RhPdZnGa (F-43m), (110) surface, 8.5 Å film / PBEsol / electron work function 4.94 eV
Ca3Al2Si2 (No. 71), (010) surface plane, 4.5 Å thick layer / PBEsol / electron work function 2.71 eV
Nb2W, (001)-cut slab, ~10 Å thick, outermost Nb replaced by Si / r2SCAN / electron work function 4.69 eV
Pt6Ni5P (No. 71), (001) surface plane, 5.7 Å thick layer / HSE06 / electron work function 4.83 eV
SrCaNb2O6 (No. 121), (100) surface plane, 11.2 Å thick layer / HSE12s / electron work function 2.47 eV
TiTa2Ru4Al (No. 123), (110) surface plane, 10.9 Å thick layer / r2SCAN / electron work function 4.60 eV
RuCo4Si5 (P4/mmm), (101) surface, 11.1 Å film / HSE06 (remark: doubtful) / electron work function 4.70 eV
Pt4Cu (No. 166), (10-11) surface plane, 9.4 Å thick layer / PBEsol / electron work function 5.50 eV
Ti2Si (I4/mcm), (100) surface, 6.1 Å film / HSE12s / electron work function 2.86 eV
TaNiGa (P-62m), (10-10) surface, 5.4 Å film / PBEsol / electron work function 4.33 eV
La2CoPtGe4 (No. 38), (010) surface plane, 10.7 Å thick layer / HISS / electron work function 3.85 eV
Au8Sn (I4/mmm), (001) surface, 6.1 Å film / PBEsol / electron work function 4.89 eV